Computed values

rhombohedral ZnPdF6(01-12) on a rhombohedral Sr3P2O8(01-12) substrate, fit 2 | r2SCAN+rVV10 | work of separation 0.915 J/m² | shortest distance across 1.93 Å | interface dipole 2.03 eV
single-layer α-In2Se3 (tetrahedral In down) on an Au(110) electrode | r2SCAN+rVV10 with HSE06 band edges (remark: this method failed a lab check: a barrier's change between two contacts, against spectra) | electron barrier 0.317 eV | hole barrier 1.22 eV
Fm-3m Ag(110) on I23 Bi12GeO20(110) | r2SCAN+rVV10 with HSE06 band edges (remark: this method failed a lab check: a barrier's change between two metals on one substrate) | electron barrier 1.04 eV | hole barrier 2.33 eV
Ag(111) coating on KBr(110) | r2SCAN+rVV10 with HSE06 band edges | electron barrier 2.33 eV; vs expt.: Ag on KBr: Schottky barrier for electrons = 4.3 eV (single crystal, internal photoemission threshold)
orthorhombic Bi2O2S(021)/InSe(0001) [P-6m2] stack | r2SCAN+rVV10 with HSE06 band edges | valence offset (film less substrate) 0.445 eV | conduction offset (film less substrate) 0.680 eV
Si0.46875Ge0.53125/Ge on Si0.25Ge0.75(110) | HSE06 with spin–orbit coupling | electron barrier from the first layer into the second 0.0945 eV | hole barrier from the first layer into the second -0.410 eV | calculated first layer's gap 0.962 eV | calculated second layer's gap 0.646 eV
hexagonal LiO(11-20)/cubic AlP(110) stack | r2SCAN+rVV10 with HSE06 band edges | valence offset (film less substrate) -1.79 eV | conduction offset (film less substrate) 0.308 eV
P-6m2 MoP(0001) on Fm-3m SnF3(111), fit 3 | r2SCAN+rVV10 with HSE06 band edges (remark: this method failed a lab check: a barrier's change between two metals on one substrate) | electron barrier 1.32 eV | hole barrier 2.65 eV